At the DFT-HSE06 level, interstitial F in amorphous InGaZnO4 of low density (5.53 g/cm³) (at a site where it rests at charge -1 as a fluoride ion, with F bonded to Zn at 2.00 Å, In at 2.06 Å, Fermi level at the conduction band minimum, against ½F2) (remark: a learned potential made the glass; not checked against measurements; one site in one model) shows a formation energy in charge state -1 of -3.89 eV.
At the r²SCAN+rVV10 level, a Ti atom (bonded to 4 O, and to 3 O of the surface) of intact adsorbed Ti(OMe)4 on clean α-Al₂O₃(0001) (coverage 0.73 per nm²) shows a d_min(Ti–O) of 1.84 Å, a longest Ti–O bond length of 2.05 Å, a length of the shortest bond from titanium to surface oxygen of 2.16 Å, a longest Ti–O bond length to the surface of 2.23 Å and a height along the surface normal, measured from the adsorbate-free slab's topmost heavy atom of 1.6 Å.
At the r²SCAN on r²SCAN+rVV10 geometries level, a surface Ga atom (bonded to 4 O, and to C of the adsorbate; 0.3 Å above the adsorbate-free surface's top heavy atom) beside reacted hexafluorobutadiene (split into F (on Ga) and C4F5 (on Ga and O)) on bare β-Ga2O3(010) (coverage 0.73 per nm²) (remark: the surface is metastable, as it has a lower form; other products may be lower) shows a Bader charge on Ga in the ground state of 1.72 e and a Bader charge of Ga with the core hole (hole charge included) of 2.02 e.
According to DD-PBE0 on HSE06 geometries, osmium substituting for indium (Os_In) in bixbyite indium oxide (space group No. 206) (charge +1, spin 1, on the In site with 6 O at a mean 2.18 Å, about Ci symmetry, nucleus: In with 6 O at 2.11 to 2.22 Å, 3.83 Å from the atom with the most spin, mean of 2 alike) has a ¹¹⁵In nuclear quadrupole coupling constant of -140 MHz and a net unpaired spin inside the atomic Voronoi polyhedron of 0.004 electrons.
At the CCSD(T)//ωB97X-D3(BJ) level, the gas-phase dissociation GaCl3(NHMe2) → GaCl2(NHMe2) + Cl (remark: not checked against measurements) shows a bond dissociation energy at 0 K of 4.59 eV.
At the DFT-HSE06 level, niobium substituting for germanium (Nb_Ge) in ordered GeSe₀.₂₅S₀.₇₅ (space group No. 2) (an ordered alloy, on the 2i site with 3 S neighbours at a mean 2.44 Å) (remark: less sure for a partly filled d or f shell) shows a donor level (1+/0) above Ev of 0.49 eV, a donor level (1+/0) below Ec of 1.15 eV, an acceptor level (0/1-) above Ev of 1.34 eV and an acceptor level (0/1-) below Ec of 0.30 eV.
At the HSE06 on r²SCAN geometries level, an O atom (bonded to 4 Zn; 3.35 Å from the defect) at an O vacancy holding one H (charge +1; as H on metal; the missing O was bonded to 3 In and 1 Zn; nearest metals In at 2.0 Å, In at 2.1 Å, Zn at 2.5 Å, In at 2.6 Å and Zn at 3.2 Å) in amorphous In-Ga-Zn oxide (In:Ga:Zn = 2:1:3) (remark: such values missed their lab check; a learned potential made the glass) shows a ¹⁷O quadrupolar coupling constant C_Q of 1.66 MHz.
At the r²SCAN+rVV10 level, the reaction H2O(g) + Cl* → OH* + HCl(g) (exchange with a surface group; the molecule's H atom bonds to the surface group's Cl atom, and the rest of the molecule stays on the surface) at a surface Ga atom on otherwise hydrogen-covered GaN(0001) surface (H on three top atoms in four, a neighbouring Ga bears H, 1.05 nm² cell) shows a zero-point vibrational contribution to ΔE_ads in the pre-reaction state of 0.11 eV and a zero-point energy correction to the reaction energy from the separated reactants to the separated products of -0.07 eV.
At the r²SCAN+rVV10 level, the reaction Si-C + HCl → Si-Cl + H-C of one molecule with one Si-C bond in amorphous Si₄₂C₁₀O₆₄ cell representing H-free SiOC with 9 at.% C (at one 1.97 Å bond picked for a low transition state, with the attacked Si bonded to 2 O and 2 C, and the leaving C to 4 Si at angles of 84°, 104° and 129° to the bond) (remark: not checked against measurements; the glass is a bond-switching model) shows a reactant complex energy with respect to the isolated molecule and the empty glass of -0.34 eV.
According to LAK on r²SCAN geometries, Zn₂SnO₄ (P₄₁₂₂):Sb_Zn 12.5%, 3.1×10²¹ cm⁻³ (periodic array of neutral dopants, site beside 4 O, at the undoped r2SCAN lattice, site symmetry 2, no spin-orbit coupling) (remark: not checked against measurements; its carriers are neither clearly free nor bound) has a shift on doping of the fourth-lowest level into which the valence band edge splits of 0.031 eV and a spectral weight of the fourth-lowest level into which the valence band edge splits of 43 %.
At the r²SCAN+rVV10 level, a Cl atom (bonded to Ga) of intact adsorbed GaCl3 on bare NiSi(010), in the setting Pnma, whose b is the shortest axis (coverage 0.89 per nm²) (remark: the thin slab distorts; the surface is metastable, as it has a lower form; partly dissociated, with a bond stretched by over 18%; at best metastable, as a reacted form is lower) shows a length of the Cl–Ga bond of 2.14 Å and a height along the surface normal, measured from the adsorbate-free slab's topmost heavy atom of 4.2 Å.
At the LAK on r²SCAN geometries level, an O atom (neighbours Ga at 1.89 Å (which has 4 O), In at 2.23 Å (4 O), In at 2.26 Å (5 O), In at 2.46 Å (5 O); 3.45 Å from the defect) at an O vacancy holding one H (charge 0; as H on metal; the missing O was bonded to 2 In and 1 Ga; nearest metals Ga at 2.0 Å, In at 2.1 Å, In at 2.2 Å, In at 3.2 Å and Zn at 3.3 Å) in amorphous 1:2:1 indium-gallium-zinc oxide (remark: not checked against measurements; a learned potential made the glass; it may ionize in a larger cell; this form is never the stable one in HSE06) shows an A_iso(¹⁷O) of -177 MHz, a principal ¹⁷O HFCC (smallest in magnitude) of -162 MHz, a ¹⁷O hyperfine principal value (intermediate in magnitude) of -163 MHz and a principal value of A(¹⁷O) with the largest magnitude of -208 MHz.
At the DFT-PBEsol level, polar orthorhombic (Pca21) ZrO2 with S on 1.56% of the anion sites (stress-free, Zr32O63S cell, single domain, axis 1 the long one and 3 along the polarization as counted from fluorite) (remark: not checked against measurements) shows a piezoelectric stress constant e33 of -1.60 C/m2, a piezoelectric stress constant e31 of -1.53 C/m2, a piezoelectric stress constant e32 of -1.80 C/m2, a piezoelectric stress constant e15 of -0.26 C/m2 and a piezoelectric stress constant e24 of 0.79 C/m2.
According to r²SCAN+rVV10//rev-vdW-DF2, the decomposition of surface-bound NbBr₅ to surface-bound NbBr₄ and Br on Si-terminated NbSi₂(101̄2) bearing an Br precoverage of 6.5 per nm² (1.53 nm² cell) (remark: the same calculation in rev-vdW-DF2 missed its lab check on clean surfaces' barriers; the surface itself rearranges; the barrier may be far too high, as the top wasn't joined to the reactant; any barrier to entering the layer is left out; no saddle, as the path falls straight to the products) has a barrier along the proposed path, relative to the gas-phase reactant of -0.15 eV.
At the DFT-r2SCAN level, a Ga atom (bonded to 4 O; 3.58 Å from the defect) at interstitial H (charge -1; as H on metal; nearest metals Zn at 1.7 Å, Zn at 1.7 Å, Ga at 2.6 Å, Ga at 3.0 Å and Zn at 3.6 Å) in amorphous In-Ga-Zn oxide (In:Ga:Zn = 1:3:2) (remark: such values missed their lab check; a learned potential made the glass; usually not the lowest form at this charge) shows a nuclear quadrupole coupling constant C_Q of ⁷¹Ga of 20.0 MHz and an EFG asymmetry parameter η of 0.10.
According to RPBE, Zn diffusion in bulk Ir (remark: the same calculation in r2SCAN missed its lab check) has an activation enthalpy of diffusion, including any defect formation enthalpy of 3.88 eV.